{"formula": "Cs2SnPbSe6", "sg": "P1", "xc": "LDA", "remark": "doubtful: it includes the strain energy of another functional's geometry", "mixing energy relative to CsSnSe3 and CsPbSe3 in the P-1 structure [meV atom⁻¹]": 12.45}